orthorhombic Ba<sub>5</sub>Ca (Amm2), (010) facet, thickness t = 6.4 Å by r²SCAN+SOC → workfunction 2.38 eV
MoReS<sub>4</sub>, neutral molybdenum vacancy defect (Vac<sub>Mo</sub>) (site 1 of 2) in a sheet, supercell size: 36 atoms by TASK (remark: doubtful: a missing or small moment may come from starting with too little spin, or none) → workfunction 4.95 eV
monoclinic V<sub>2</sub>MnPd<sub>8</sub> (C2/m), (001) facet, thickness t = 11.7 Å by r²SCAN+rVV10 → workfunction 4.40 eV
tetragonal TaMoO<sub>4</sub> (I4<sub>1</sub>md), (110) facet, thickness t = 9.7 Å by r²SCAN → workfunction 5.16 eV
EuCuOSe (P4/nmm), (100) surface, 3.9 Å film by HSE → workfunction 4.79 eV
monoclinic PtNiZn<sub>3</sub> (C2/c), (001) facet, thickness t = 4.3 Å by r²SCAN+rVV10 → workfunction 4.68 eV
La<sub>3</sub>Zn<sub>2</sub>Al, (110) slab, about 13 Å thick, with indium in place of the outermost aluminum by optB88-vdW → workfunction 2.58 eV
rhombohedral LaIrAl<sub>2</sub> (R3m), (11-20) facet, thickness t = 8.7 Å by GGA-PBEsol → workfunction 3.81 eV
trigonal TaWMo<sub>2</sub>C<sub>4</sub> (P3m1), (11-20) facet, thickness t = 5.8 Å by vdW-DF3-opt2 → workfunction 4.56 eV
tetragonal Rh<sub>3</sub>CoGa<sub>4</sub> (P4/mmm), (110) facet, thickness t = 4.2 Å by PBEsol+SOC → workfunction 4.84 eV
Cu2Al5, (101) film, about 8 Å thick, with Co for the outermost Cu by GGA-PBEsol → workfunction 4.31 eV
PtAl<sub>2</sub>, (311) slab, about 7 Å thick, with nickel in place of the outermost aluminum by r²SCAN → workfunction 4.15 eV